{"compound": "platinum gold phosphide Pt5AuP", "space_group": "P4/mmm, tetragonal", "method": "LDA (VWN)", "DOS near E_F (about ±0.2 eV) [states/eV per atom]": 0.704}
{"compound": "Co6AgAl2", "space_group": "Fmmm", "method": "PBEsol", "DOS near E_F (about ±0.2 eV) [states/eV per atom]": 0.816, "spin polarisation in the vicinity of the Fermi level [%]": -47.20, "maximum site-projected spin moment [μB]": 1.438}
{"compound": "intermetallic Nb3Ru5Co4", "space_group": "Pmmm, orthorhombic", "method": "r2SCAN+rVV10", "atomic volume [Å^3/atom]": 13.2}
{"compound": "titanium selenide TiSe2", "space_group": "P63mc, hexagonal", "method": "r2SCAN+D3(BJ)", "length of lattice vector a [angstrom]": 3.536, "cell parameter along the c axis [angstrom]": 12.29, "mass density [g/cm3]": 5.134, "mean nearest-neighbour distance [angstrom]": 2.546, "d_min(Se–first shell) [angstrom]": 2.544, "distance from selenium to the furthest atom in its first coordination sphere [angstrom]": 2.550, "observed": "TiSe2 (hexagonal, P-3m1): density 5.26 g/cm³"}